First-principles data

compound, space group, system, functional, remark, result
Y₂VO₅ (yttrium vanadium oxide), "C2/c, No. 15", "W atom occupying an Y lattice site (6-fold site), substitution level 1/8", r2SCAN, -, total spin magnetic moment of the cell 7 Bohr magnetons; highest spin moment of any atom 1.252 Bohr magnetons
BaAuIn3, I4mm, "(100) surface, 4.7 Å film", HSE06, -, density of states within about 0.2 eV of the Fermi energy 0.692 states/eV per atom
Ni₂AgAl₃ intermetallic, "P3m1, No. 156", -, EAM (force field), doubtful: it relaxed to a cell whose proportions differ from the given one's by over 8%, B_0 104 GPa
silver aluminium telluride, "I-42d, No. 122", "Fe atom occupying an Al lattice site, 10% Fe-doped", TM, -, calculated energy gap between occupied and unoccupied states 0.354 eV
ScTiPd₆ intermetallic, "P4/mmm, No. 123", -, r2SCAN, -, length of lattice vector a 3.937 Å; unit cell dimension c 7.879 Å; density ρ 9.942 g cm⁻³; nearest-neighbor distance averaged over all atoms 2.750 Å; mean interatomic distance between palladium and its 12 nearest neighbouring atoms 2.785 Å
AgIn2Sn2, I4mm, "(100) surface, 13.0 Å film", PBEsol, -, electron work function 4.07 eV
NbMoO₄ (niobium molybdenum oxide), "I-4m2, No. 119", "neutral O monovacancy (next to 2 Mo and 1 Nb), 30-atom cell, μ_i = μ_i(pure element)", HSE06, doubtful: it includes the strain energy of another functional's geometry, formation energy 4.67 eV
MgZn3O4, I4/mmm, "(100) surface, 6.4 Å film", r2SCAN, -, E_vac − E_VBM 4.91 eV
CoIn intermetallic, "P6/mmm, No. 191", "(10-11) surface, 10.4 Å thick", HISS, -, electron work function 3.98 eV
Zr₆RhSb₂ (zirconium rhodium antimonide), "P31m, No. 157", "Pb atom occupying a Sb lattice site, substitution level 1/6", LDA, -, density of states within about 0.4 eV of the Fermi energy 0.907 states/eV per atom
ZrPd₉Au₂ intermetallic, "P4/mmm, No. 123", "Cu atom occupying an Au lattice site, substitution level 1/4", HSE06, -, density of states within about 0.4 eV of the Fermi energy 0.531 states/eV per atom
MgHgZn₆SeSTe₆, "Cm, No. 8", -, HSE06, -, V/N 28.2 Å3/atom
SnSiGe₂, "Pmc2₁, No. 26", "(010) surface, H-terminated 7.1 Å slab", HISS, -, electron affinity (EA) 3.41 eV
Nb₂AlW₁₂ intermetallic, "I4/m, No. 87", -, HSE06, -, E_f 0.00 eV atom⁻¹
Ti₄NbAl₅ intermetallic, "Cm, No. 8", "neutral Nb interstitial, supercell of 30 atoms", PBEsol, doubtful: a label or description may not fit the structure that was computed, density of states within about 0.4 eV of the Fermi energy 0.760 states/eV per atom
CoTi₂Si₂ (cobalt titanium silicide), "P4/mbm, No. 127", "(100) surface, 5.9 Å thick", PET-OMat-S (machine-learned potential), -, surface energy per unit area 2.25 J m-2
Mn₂ZnGa₉ intermetallic, "P1, No. 1", intermediate defect pair, HSE06, doubtful: it includes the strain energy of another functional's geometry, pair interaction energy (negative = attractive) 0.001 eV
GaAlSb₂ (gallium aluminum antimonide), "I-42d, No. 122", "(110) surface, 8.7 Å thick", HSE06, -, E_vac − E_VBM 5.09 eV
NiAu₄Cu₃ intermetallic, "Pmmm, No. 47", "neutral Ni monovacancy, supercell of 32 atoms", LDA, -, density of states within about 0.4 eV of the Fermi energy 0.441 states/eV per atom
Zr₆In₂N (zirconium indium nitride), "Fm-3m, No. 225", "(111) surface, 15.4 Å thick", HSE06, -, calculated band gap 0.00 eV
Ba6Pd2Zn, -, "(11-20) film, about 8 Å thick (on the ordered crystal's own axes), with Ca for the outermost Ba", vdW-DF3-opt2, -, electron work function 2.74 eV
Sc₂Pt₄AlGe (scandium platinum aluminum germanide), "Amm2, No. 38", -, r2SCAN, -, density of states within about 0.4 eV of the Fermi energy 0.292 states/eV per atom
Sn₂Ge₃Se₂Te₃, "R3m, No. 160", -, MACE-MPA-0 (machine-learned potential), -, B_0 26 GPa
Ni₅AsSe₂, "Fmmm, No. 69", -, LDA, -, density of states within about 0.4 eV of the Fermi energy 0.771 states/eV per atom